With RPBE//rev-vdW-DF2, we obtain for CH3CH(CH3)OH* dissociation to CH3C(CH3)OH* and H* on Ir(111) with 1.9 preadsorbed methylcyclopentadienyl groups per nm² (surface cell area 1.61 nm²) (remark: it binds differently on the clean surface; the clean surface's cell may differ in width) a ΔEa,app (covered − clean), with gas-phase reference states of 0.41 eV.

With r²SCAN, we obtain for interstitial H in CaF2 (Fm-3m) (charge +1, D2h symmetry, local vibrational mode: the highest of 3, an asymmetric F-H-F stretch) (remark: rough, as the stretch pulls hard on its neighbours) a harmonic wavenumber ν̃ of 1683 cm⁻¹ and a harmonic vibrational frequency of the deuterated defect (H → D) of 1216 cm⁻¹.

Calculations on Mg on Si's site next to a vacancy of Si in 4H-SiC (P63mc) (on the hexagonal site of Si and the quasi-cubic site of Si, net spin 2 μB at charge -2 and 3 μB at charge -3) with DD-r2SCAN (remark: the same atoms are lower as another defect; the spin is unsure; may be a broken-symmetry spin state; the pair isn't bound at some charges) yield a generalised configuration coordinate offset ΔQ between the -2 and -3 charge states of 0.68 amu^½ Å and a maximum atomic displacement between charge states -2 and -3 of 0.07 Å.

With LAK on r2SCAN geometries, we obtain for an H atom (of a hydroxyl; nearest O at 0.977 and 1.74 Å; its O has Ga at 1.93 Å (which has 5 O), In at 2.14 Å (6 O)) at interstitial H (charge -1; as a hydroxyl; nearest metals In at 2.6 Å, Ga at 2.6 Å, In at 2.7 Å, Ga at 2.8 Å and In at 2.8 Å) in amorphous phase of In-Ga-Zn-O with 2:3:1 cation stoichiometry (remark: such values missed their lab check, which had only other elements; a learned potential made the glass; metals trap two of the electrons, and in HSE06 such forms are almost never as stable as charge +1; includes a lasting rearrangement of the glass) a ²H quadrupole coupling constant C_Q of 0.244 MHz and a η (EFG) of 0.04.